DFT results

FeScInS4 (space group Imma); PBE; average distance from Sc to its 6 nearest neighbors 2.595 Å
L12 Fe3Ni; PBEsol; volume per atom 10.9 Å³ per atom
Sc5InN6 (space group C2/m, No. 12); PBE; unit-cell edge length a 10.65 Å; cell length b 3.224 Å; cell length c 9.113 Å; density 4.973 g/cc; mean nearest-neighbour (NN) spacing 2.239 Å; conventional unit-cell parameter β 115.3 deg
Al5PAs3Sb (space group R3m), (11-20) surface, 8.1 Å film; r2SCAN; computed E_g 1.25 eV
orthorhombic SiSe2, neutral Se_{i} center, in-plane strain: +1.5% biaxial, plane: (100), cell size: 36 atoms, μ_Se at the Se-rich limit; rev-vdW-DF2; defect formation energy 0.66 eV
AlPO4 (space group P21, No. 4), (001) face, 9.0 Å thick; PBE; electron affinity 4.07 eV
TiNbSi4 (space group Amm2, No. 38), neutral V_{Ti} center, supercell size: 30 atoms; r2SCAN; density of states within about 0.4 eV of the Fermi energy 0.292 states/eV per atom
HfSiZrTiO8 (space group Pmm2); PBEsol (remark: doubtful: it includes the strain energy of another functional's geometry); mixing energy relative to Hf2ZrTiO8 and Si2ZrTiO8 in the Pmm2 structure 47.55 meV per atom
Nb2Se3 (space group P21/m, No. 11), (010) face, 5.2 Å thick; PBE; electron affinity 4.41 eV
Sn3S2Se4 (space group Cm, No. 8); r²SCAN+rVV10; electron band mass 0.30 m_e
HfC, (110)-oriented film, around 10 Å in thickness; PBE; unit-cell edge length a 3.286 Å; cell length b 4.647 Å; mean nearest-neighbour (NN) spacing 2.227 Å; thickness t measured between outermost atomic centres 8.058 Å
MgZn2O3 (space group P3m1, No. 156), neutral V_{O} center (site 1 of 6), 36-atom supercell, elemental reference states; PBEsol; defect formation energy 5.36 eV
ZrTiAs2Br2 (space group P2/m), sheet, 1 layer; PBE+D3(BJ); cleavage energy 0.46 J/m2
RuCuAl4 (space group R-3m, No. 166), (11-20) face, 6.2 Å thick; r2SCAN (remark: doubtful: it includes the strain energy of another functional's geometry); specific surface energy 1.47 J/m2
Bi2Te3-type In2Te3 (space group R-3m); PBE+D3(BJ); formation energy -0.25 eV/atom; vs measured: In2Te3 (cubic, F-43m): formation enthalpy = -191 kJ/mol
Si4GeC3 (space group P-43m, No. 215), P_{Ge} center, sublattice concentration 1/4; LDA (remark: doubtful: it includes the strain energy of another functional's geometry); substitution energy -2.59 eV
Mg3Zn2O5 (space group Immm, No. 71), (010) face, 4.2 Å thick; PBEsol; computed min. direct gap 2.350 eV
Sn2Ge3Se2TeS2 (space group Cm, No. 8); SevenNet-l3i5 (machine-learned potential); volume per atom 26.5 Å³ per atom
Hg3Bi2S2Cl8 (space group C2/m, No. 12); rVV10; K_0 31 GPa
BaTiO3 (space group Amm2, No. 38), neutral V_{Ti} center, biaxial ε_∥ = -2.4% on (001), 30 atoms/cell; PBE (remark: doubtful); total magnetization of the cell 3.969 μ_B; maximum site-projected spin moment 0.468 μ_B
PtNiSi2 (space group Pmc21, No. 26); PBE; unit-cell edge length a 3.475 Å; cell length b 5.861 Å; cell length c 5.408 Å; density 9.344 g/cc; mean nearest-neighbour (NN) spacing 2.338 Å; smallest interatomic separation 2.317 Å
CdZn2O3 (space group Imm2, No. 44), Cu_{Zn} center, sublattice concentration 1/10; LDA; total magnetization of the cell 1.074 μ_B; maximum site-projected spin moment 0.541 μ_B
GePbCSn (space group R3m, No. 160), (11-20) face, 4.1 Å thick; PBE+D3(BJ); specific surface energy 0.70 J/m2
NiCu2 (space group Immm), (100) surface, 6.2 Å film; r2SCAN (remark: doubtful: it includes the strain energy of another functional's geometry); specific surface energy 2.06 J/m2